Simulation summary

formula & case & functional & remark & initial-state contribution to the Ga 1s binding energy shift from the average over Ga atoms in the defect-free film [eV] & initial-state Ga 1s core-level shift (CLS) from the same atom's binding energy in the pristine structure [eV] \\
\hline
low-density non-crystalline InGaZnO$_4$ (mass density 5.24 g/cm³) & Ga atom (bonded to 4 O; to 5 O without the defect; 2.88 Å from the defect) at interstitial H (charge +1; as a hydroxyl; nearest metals Zn at 2.5 Å, Zn at 2.5 Å, In at 2.8 Å, In at 2.8 Å and Ga at 2.9 Å) & r2SCAN & not checked against measurements; a learned potential made the glass; includes a lasting rearrangement of the glass; without the cell's charged background, about 0.2 eV higher per unit of positive charge; with the core hole its sign may differ & 0.47 & 0.01 \\